Formula	System	Method	Remark	Activation energy of the reaction from the adsorbed state, from the local Arrhenius slope at 250 °C [eV]	lg(A/s⁻¹) for the forward reaction of the adsorbed reactant, T = 250 °C	lg(k/s⁻¹) for the reaction starting from the adsorbed state, 250 °C	log10 of the reverse rate constant in s⁻¹ at 250 °C	log10 γ (γ = reaction probability per collision) at 250 °C
amorphous SiO2 with 4.1 OH per nm²	reaction O-H* + EtI → O-C2H5* + HI (EtI = iodoethane), 1.45 nm² cell, gas at 10 Pa	transition-state theory on r²SCAN+rVV10	this method missed its lab check on sticking probabilities; one patch of a glass that a learned potential made; the slab has a lower form	1.94	12.9	-5.8	-0.8	-15.9